At the PBEsol at r2SCAN's lattice level, S on C's site next to Si on C's site in 4H-SiC (P63mc) (4H polytype, charge +2, C1 symmetry) shows an average distance between the defect Si atom and 4 neighboring Si atoms of 2.152 Å.